{"compound": "(10-10)-oriented wurtzite BeO surface", "method": "r2SCAN+rVV10", "specific surface energy [J/m2]": 1.78}
{"compound": "(103)-oriented BaNiSn3 surface", "space_group": "I4mm", "system": "without spin polarization", "method": "DFT-PBE", "specific surface energy [J/m2]": 0.64}
{"compound": "HfNBr", "space_group": "Pmmn", "system": "(001) surface", "method": "r2SCAN+D4", "specific surface energy [J/m2]": 0.08}
{"compound": "(001)-oriented alpha-WB surface", "space_group": "I41/amd", "method": "DFT-r2SCAN", "specific surface energy [J/m2]": 2.72}
{"compound": "Ca6GaAsO2", "space_group": "Fm-3m", "system": "(110) surface, another cut", "method": "DFT-r2SCAN", "specific surface energy [J/m2]": 1.22}
{"compound": "(10-12)-oriented Zr2GaC MAX phase surface", "method": "r2SCAN+rVV10", "specific surface energy [J/m2]": 2.24}
{"compound": "(010)-oriented SrTiO3 surface", "space_group": "Cmcm", "method": "r2SCAN+rVV10", "specific surface energy [J/m2]": 0.88}
{"compound": "(001)-oriented IrPtGe surface", "space_group": "Pnma", "method": "DFT-r2SCAN", "specific surface energy [J/m2]": 1.84}
{"compound": "(110)-oriented orthorhombic perovskite LaGaO3 surface", "method": "DFT-r2SCAN", "remark": "perhaps lowered by a distortion", "specific surface energy [J/m2]": 1.41}
{"compound": "(001)-oriented YWN3 surface", "space_group": "Cc", "method": "DFT-r2SCAN", "specific surface energy [J/m2]": 1.48}
{"compound": "(001)-oriented Ba2LaYPd4 surface", "space_group": "Pmm2", "method": "DFT-r2SCAN", "specific surface energy [J/m2]": 0.23}
{"compound": "(001)-oriented Pr2FeAl4Si2 surface", "space_group": "I4/mmm", "method": "DFT-r2SCAN", "specific surface energy [J/m2]": 0.75}
{"compound": "Ba3LaBi2", "space_group": "Immm", "system": "(101) surface", "method": "DFT-PBE", "specific surface energy [J/m2]": 0.47}
{"compound": "(110)-oriented Ba2As surface", "space_group": "I4/mmm", "method": "r2SCAN+rVV10", "specific surface energy [J/m2]": 0.36}
{"compound": "(013)-oriented PdGeP surface", "space_group": "Pbca", "method": "r2SCAN+rVV10", "specific surface energy [J/m2]": 1.27}
{"compound": "(112)-oriented SrPt2Sb2 surface", "space_group": "P4/nmm", "method": "DFT-r2SCAN", "specific surface energy [J/m2]": 0.64}
{"compound": "(010)-oriented ScOF surface", "space_group": "Pca21", "method": "DFT-r2SCAN", "specific surface energy [J/m2]": 0.88}
{"compound": "(031)-oriented Mg3Pd5 surface", "space_group": "Pbam", "method": "DFT-r2SCAN", "specific surface energy [J/m2]": 1.41}
{"compound": "(001)-oriented ThGeTe surface", "space_group": "I4/mmm", "method": "r2SCAN+rVV10", "specific surface energy [J/m2]": 0.43}
{"compound": "(100)-oriented La3Pb surface", "space_group": "Pm-3m", "method": "DFT-PBE", "specific surface energy [J/m2]": 0.76}
{"compound": "La2Co2GeSi", "space_group": "P4/nmm", "system": "(001) surface, no spin", "method": "DFT-r2SCAN", "specific surface energy [J/m2]": 0.38}
{"compound": "BaMg2I6", "space_group": "P-31m", "system": "(10-12) surface", "method": "r2SCAN+rVV10", "specific surface energy [J/m2]": 0.12}
{"compound": "(100)-oriented α-Po surface", "method": "r2SCAN+rVV10", "specific surface energy [J/m2]": 0.34}
{"compound": "(010)-oriented CrB-type CaSi surface", "method": "r2SCAN+rVV10", "specific surface energy [J/m2]": 0.66}
{"compound": "(0001)-oriented PbNbS2 surface", "space_group": "P63/mmc", "method": "DFT-r2SCAN", "specific surface energy [J/m2]": 0.44}
{"compound": "(331)-oriented BaSrAuSn surface", "space_group": "F-43m", "method": "DFT-r2SCAN", "remark": "perhaps lowered by a distortion", "specific surface energy [J/m2]": 0.48}
{"compound": "DyCoSi3", "space_group": "I4mm", "system": "(101) surface, no spin", "method": "DFT-r2SCAN", "specific surface energy [J/m2]": 1.54}
{"compound": "(112)-oriented ScCu2 surface", "space_group": "I4/mmm", "method": "DFT-r2SCAN", "specific surface energy [J/m2]": 1.54}
{"compound": "ScRh3B2", "space_group": "P6/mmm", "system": "(21-31) surface", "method": "DFT-r2SCAN", "specific surface energy [J/m2]": 1.97}
{"compound": "(001)-oriented CsMgPt5Bi2 surface", "space_group": "Amm2", "method": "r2SCAN+rVV10", "specific surface energy [J/m2]": 0.21}
{"compound": "(110)-oriented cubic antiperovskite Ca3SnO surface", "system": "alternate slab termination", "method": "r2SCAN+rVV10", "remark": "may be polar", "specific surface energy [J/m2]": 1.54}
{"compound": "(10-11)-oriented HgInAsSe surface", "space_group": "R3m", "method": "DFT-PBE", "specific surface energy [J/m2]": 0.37}